First-principles data

VTa₂ (P3̄m1), lattice parameters set to VMo₂ values by PBEsol -> average DOS within approximately ±0.2 eV of the Fermi level 1.342 states/eV per atom, average band velocity magnitude at EF 3.521 10⁵ m/s, Drude plasma energy ħω_p averaged over directions 7.613 eV, ωp (basal plane) 7.454 eV, ħω_p,c 7.923 eV, ⟨ρλ⟩ (orientational average) 4.576 10⁻¹⁶ Ω m²
GeSi₅C₆ (P4̄m2) by r2SCAN (remark: doubtful) -> lattice contribution to the c-axis thermal conductivity at 300 K 119.2 W/m·K
Cd₃HgZn₂Se₆ (Cm) by HSE06 -> formation energy from the elements -0.7 eV/atom
Ti2AgCu (P4mm) by PBEsol -> lowest optical phonon frequency at Γ (imaginary shown as negative) 154.0 cm^-1
Mg2Zn3S4Se (Imm2) by PET-OMat-S (machine-learned potential) -> lowest optical phonon frequency at Γ (imaginary shown as negative) 51.56 cm^-1, direction-averaged lattice contribution to the thermal conductivity at 300 K 10.35 W/m·K, directionally averaged lattice thermal conductivity at 300 K without isotope scattering 10.71 W/m·K
In2Ga3SbAs4 (R3m) by r2SCAN -> lowest optical phonon frequency at Γ (imaginary shown as negative) 30.90 cm^-1
GaBrI₂ (P1̄), under 4 GPa by rVV10 -> lowest optical phonon frequency at Γ (imaginary shown as negative) 37.97 cm^-1
SrZnSb (C2/m) by HSE06 -> calculated minimum vertical band gap 0.985 eV
FeNi₂ZnN (P4/mmm) by PBEsol -> formation energy from the elements -0.2 eV/atom
ordered PbGe₀.₂₅Sn₀.₇₅ (Cmm2) by rev-vdW-DF2 (remark: doubtful: it includes the strain energy of another functional's geometry) -> formation energy from the elements 0.2 eV/atom
CdSiAsP (I2₁2₁2₁) by LDA -> calculated bandgap energy 1.0 eV
LuOs₂Al₂B (P4/mmm) by PET-OMat-S (machine-learned potential) (remark: without LO-TO splitting) -> highest Γ-point phonon frequency 643 cm^-1
CsNCO (R3m) by PBEsol -> total (electronic + ionic) dielectric constant 5
CsLi₂SeCl (I4mm) by r2SCAN -> calculated bandgap energy 3.8 eV
TaHfW4Mo2 (P-4m2) by PBEsol -> formation energy from the elements -0.1 eV/atom
ScPd₄CuGa₂ (P4/mmm) by HSE06 -> volume 15 Å³ per atom